PtW (Pmma) by EAM (force field) -> volume 16.8 Å³ per atom
AlHf2 (P-62m) by BLYP -> volume 21.1 Å³ per atom
Sr2H4SeS3 (Cm), -2% uniaxial strain along [001] by rVV10 -> volume 22.3 Å³ per atom
Ti3Zr3Te4 (Amm2) by r2SCAN+D3(BJ)-ATM -> volume 23.9 Å³ per atom